First-principles data

When the (1 0 0) WRu₃ surface in I4/mmm (film 7.6 angstroms in thickness) is calculated with r2SCAN+SOC, the density of states within about 0.2 eV of the Fermi level is 1.042 states/eV per atom.

We ran HISS on the (1 0 0) BaIn₃Bi surface in I4mm (film 4.9 angstroms in thickness) (remark: doubtful: the cells may differ in a second way, such as a distortion that only some of them made, so their differences needn't come from the stated change) and found that its density of states within about 0.2 eV of the Fermi level is 0.303 states/eV per atom.

When the (100) surface of KCuFCl2 in I4/mcm (7.0 Å film) is calculated with r2SCAN, the density of states within about 0.2 eV of the Fermi level is 0.207 states/eV per atom.

When the (1 1 0) CoPtNi₂ surface in P4mm (film 7.4 angstroms in thickness) is calculated with HSEsol, the density of states within about 0.2 eV of the Fermi level is 0.267 states/eV per atom, the spin polarisation near the Fermi level is -10.97 % and the largest spin moment on one atom is 2.224 μB.